When LaAuZnAs₂ (#156) is calculated with DFT-LDA, the mean density of states in a window of roughly ±0.2 eV centred on E_F is 0.071 states/eV per atom.

When Nb₅WCo₄ (#123) (uniaxial strain ∥ [001]: -0.75%) is calculated with GGA-PBEsol, the mean density of states in a window of roughly ±0.2 eV centred on E_F is 1.089 states/eV per atom, the energy relative to the unstrained structure is 0.579 meV atom⁻¹ and the uniaxial stress σ (positive in tension) is -1.861 GPa.

We ran r²SCAN on Ni₄In₃ (#139) (remark: doubtful) and found that its mean density of states in a window of roughly ±0.2 eV centred on E_F is 0.674 states/eV per atom.

We ran r2SCAN-L on RuCo₂CuAl₄ (#166) and found that its mean density of states in a window of roughly ±0.2 eV centred on E_F is 0.714 states/eV per atom.

When FePtNi₄ (#12) is calculated with r²SCAN, the mean density of states in a window of roughly ±0.2 eV centred on E_F is 0.638 states/eV per atom, the near-E_F spin polarization is -55.64 % and the maximum local spin moment is 3.148 Bohr magnetons.

We ran MS-PBEl on In₂BiSb (#11) (remark: doubtful) and found that its mean density of states in a window of roughly ±0.2 eV centred on E_F is 0.295 states/eV per atom.

We ran SOGGA on Ti₃MoSi₄ (#47) and found that its mean density of states in a window of roughly ±0.2 eV centred on E_F is 0.591 states/eV per atom.

When In₃B₂AsSb₄ (#44) is calculated with r²SCAN, the mean density of states in a window of roughly ±0.2 eV centred on E_F is 0.121 states/eV per atom.

We ran WC on Ti₃Ru₂In₃ (#189) and found that its mean density of states in a window of roughly ±0.2 eV centred on E_F is 0.785 states/eV per atom.

When Ta4IrCu3 (Pmmm) (+2.25% uniaxial strain along [010], other dimensions held) is calculated with rev-vdW-DF2, the mean density of states in a window of roughly ±0.2 eV centred on E_F is 0.771 states/eV per atom.

When RhSi2 (Fm-3m) is calculated with DFT-LDA, the mean density of states in a window of roughly ±0.2 eV centred on E_F is 0.327 states/eV per atom and the mean Fermi speed is 8.247 10⁵ m/s.

When Cs₂MoF₆ (#164) is calculated with WC+SOC, the mean density of states in a window of roughly ±0.2 eV centred on E_F is 0.861 states/eV per atom and the maximum local spin moment is 1.206 Bohr magnetons.

When Ti3S4Te2 (P-3m1) (-2.25% biaxial strain in the (0001) plane, other dimensions held) is calculated with r2SCAN+D3(BJ), the mean density of states in a window of roughly ±0.2 eV centred on E_F is 0.359 states/eV per atom, the energy relative to the unstrained structure is 11.01 meV atom⁻¹ and the average in-plane normal stress (+ tensile, − compressive) is -3.674 GPa.

When Pt₂Pd₃Ni₃ (#47) is calculated with vdW-DF-cx, the mean density of states in a window of roughly ±0.2 eV centred on E_F is 1.587 states/eV per atom, the near-E_F spin polarization is -48.68 % and the maximum local spin moment is 0.716 Bohr magnetons.

We ran MS-PBEl on Sr₂AuZn₃ (#44) and found that its mean density of states in a window of roughly ±0.2 eV centred on E_F is 0.632 states/eV per atom.

When anti-CdI2-type dititanium oxide is calculated with r2SCAN+rVV10, the mean density of states in a window of roughly ±0.2 eV centred on E_F is 0.323 states/eV per atom and the mean Fermi speed is 4.218 10⁵ m/s.

We ran r²SCAN on UPd₄Sn (#216) and found that its mean density of states in a window of roughly ±0.2 eV centred on E_F is 1.317 states/eV per atom, its near-E_F spin polarization is 42.00 % and its maximum local spin moment is 2.293 Bohr magnetons.

When Co₂PtNi₃ (#156) (-1.2% (0001) biaxial strain) is calculated with PBEsol+SOC, the mean density of states in a window of roughly ±0.2 eV centred on E_F is 1.226 states/eV per atom, the maximum local spin moment is 1.744 Bohr magnetons and the magnitude of the largest atomic orbital magnetic moment is 0.081 Bohr magnetons.

We ran AM05 on Ti₆PdIn (#200) (P = 1.5 GPa) and found that its mean density of states in a window of roughly ±0.2 eV centred on E_F is 1.284 states/eV per atom.

We ran DFT-LDA on ZrAu₃ (#59) (-1.5% (010) biaxial strain) and found that its mean density of states in a window of roughly ±0.2 eV centred on E_F is 0.494 states/eV per atom.

When Pd₂PtNiSi₄ (#38) is calculated with OFR2, the mean density of states in a window of roughly ±0.2 eV centred on E_F is 0.243 states/eV per atom.

When Fe2PtMn3Ni2 (R3m) (on the lattice of Fe2CoMn3Ni2) is calculated with r²SCAN, the mean density of states in a window of roughly ±0.2 eV centred on E_F is 0.757 states/eV per atom, the near-E_F spin polarization is -55.75 % and the maximum local spin moment is 3.607 Bohr magnetons.

When Zr₃Te₂ (#139) (-3% (001) biaxial strain) is calculated with r2SCAN+D3(BJ), the mean density of states in a window of roughly ±0.2 eV centred on E_F is 0.460 states/eV per atom, the energy relative to the unstrained structure is 31.41 meV atom⁻¹ and the average in-plane normal stress (+ tensile, − compressive) is -6.780 GPa.

When TaCoNiAl (#216) is calculated with HSE (remark: doubtful: a missing or small moment may come from starting with too little spin, or none), the mean density of states in a window of roughly ±0.2 eV centred on E_F is 0.728 states/eV per atom and the mean Fermi speed is 2.941 10⁵ m/s.

When MgSc₃Se (#63) is calculated with TM (remark: doubtful: the average over energy may be far from the value at the Fermi level itself, and can even change the other way), the mean density of states in a window of roughly ±0.2 eV centred on E_F is 0.893 states/eV per atom.

When MgSc₃O (#65) is calculated with GGA-PBEsol, the mean density of states in a window of roughly ±0.2 eV centred on E_F is 0.630 states/eV per atom and the total energy with respect to the Pm3̄m structure is 15.21 meV atom⁻¹.

When La2Pd2In (P4/mbm) is calculated with DFT-LDA, the mean density of states in a window of roughly ±0.2 eV centred on E_F is 0.578 states/eV per atom.

We ran WC on CaMnAu₂ (#225) and found that its mean density of states in a window of roughly ±0.2 eV centred on E_F is 0.571 states/eV per atom, its mean Fermi speed is 6.563 10⁵ m/s, its near-E_F spin polarization is -36.77 % and its maximum local spin moment is 3.939 Bohr magnetons.

We ran MS0 on ZrCrIr₆ (#123) and found that its mean density of states in a window of roughly ±0.2 eV centred on E_F is 0.701 states/eV per atom, its near-E_F spin polarization is 15.81 % and its maximum local spin moment is 1.916 Bohr magnetons.

We ran r²SCAN on Cr₂ZrTi₂CP₄ (#44) and found that its mean density of states in a window of roughly ±0.2 eV centred on E_F is 0.473 states/eV per atom, its near-E_F spin polarization is 32.54 % and its maximum local spin moment is 3.072 Bohr magnetons.

When Sr₂Cu₂SiGe₃ (#38) is calculated with HSE, the mean density of states in a window of roughly ±0.2 eV centred on E_F is 0.284 states/eV per atom.

We ran DFT-LDA on Hf5Bi4 (I4/m) (+0.8% biaxial strain in the (001) plane) and found that its mean density of states in a window of roughly ±0.2 eV centred on E_F is 0.984 states/eV per atom.